Computed values

ThZrTe6 in Pm by r2SCAN+D4 -> modulus of rigidity (G) 15 GPa, elastic modulus 37 GPa
TlAl$_{3}$Te$_{5}$ in No. 198 by DFT (r2SCAN) -> modulus of rigidity (G) 17 GPa, elastic modulus 43 GPa
CaTa$_{2}$S$_{4}$ in No. 58 by DFT (r2SCAN) -> modulus of rigidity (G) 55 GPa, elastic modulus 136 GPa
Ag$_{2}$MgSnS$_{4}$ in No. 121 by DFT (r2SCAN) -> modulus of rigidity (G) 15 GPa, elastic modulus 41 GPa
3R-WS$_{2}$ by r2SCAN+rVV10 -> modulus of rigidity (G) 42 GPa, elastic modulus 103 GPa [experimental value: WS2 (P63/mmc): Young's modulus 302.4 GPa (monolayer)]
Sn$_{4}$As in No. 166 by DFT (r2SCAN) -> modulus of rigidity (G) 27 GPa, elastic modulus 68 GPa
TaW$_{2}$B in No. 63 by DFT (r2SCAN) -> modulus of rigidity (G) 188 GPa, elastic modulus 470 GPa
PbTbF$_{5}$ in No. 156 by DFT (r2SCAN) -> modulus of rigidity (G) 19 GPa, elastic modulus 52 GPa
LiScIrP in No. 216 by DFT (r2SCAN) -> modulus of rigidity (G) 53 GPa, elastic modulus 141 GPa
Mg$_{5}$HfO$_{4}$(BO$_{3}$)$_{2}$ in No. 10 by DFT (r2SCAN) -> modulus of rigidity (G) 88 GPa, elastic modulus 220 GPa
HfTa$_{9}$Nb$_{2}$C$_{6}$ in No. 157 by DFT (r2SCAN) -> modulus of rigidity (G) 142 GPa, elastic modulus 359 GPa
Fe3CoGe4 in R3 by DFT (r2SCAN) -> modulus of rigidity (G) 76 GPa, elastic modulus 192 GPa
Tl$_{2}$PdAs$_{4}$Se$_{8}$ in No. 8 by r2SCAN+rVV10 -> modulus of rigidity (G) 6 GPa, elastic modulus 18 GPa
Ca$_{4}$CdO$_{5}$ in No. 87 by DFT (r2SCAN) -> modulus of rigidity (G) 75 GPa, elastic modulus 186 GPa
Ba$_{4}$Zr(PO$_{4}$)$_{4}$ in No. 166 by DFT (r2SCAN) -> modulus of rigidity (G) 38 GPa, elastic modulus 99 GPa
TcIrSi$_{3}$ in No. 60 by DFT-PBEsol -> modulus of rigidity (G) 126 GPa, elastic modulus 319 GPa
Y$_{4}$GaSe$_{3}$ in No. 139 by DFT (r2SCAN) -> modulus of rigidity (G) 48 GPa, elastic modulus 118 GPa
BaInO in No. 51 by DFT (r2SCAN) -> modulus of rigidity (G) 21 GPa, elastic modulus 56 GPa
Sr$_{3}$NiO$_{4}$ in No. 62 by r2SCAN+rVV10 -> modulus of rigidity (G) 45 GPa, elastic modulus 118 GPa
HgHf$_{2}$Zr$_{3}$Ta$_{2}$O$_{16}$ in No. 1 by DFT (r2SCAN) -> modulus of rigidity (G) 98 GPa, elastic modulus 255 GPa
SiS in Cmc21 by r2SCAN+D4 -> modulus of rigidity (G) 21 GPa, elastic modulus 51 GPa
GaCl$_{2}$F in No. 71 by r2SCAN+rVV10 -> modulus of rigidity (G) 25 GPa, elastic modulus 60 GPa
Li$_{5}$Zn$_{2}$Ni$_{3}$In$_{5}$O$_{15}$ in No. 63 by DFT (r2SCAN) -> modulus of rigidity (G) 68 GPa, elastic modulus 173 GPa
Y$_{3}$Al$_{3}$Cr$_{2}$O$_{12}$ in No. 230 by DFT (r2SCAN) -> modulus of rigidity (G) 99 GPa, elastic modulus 253 GPa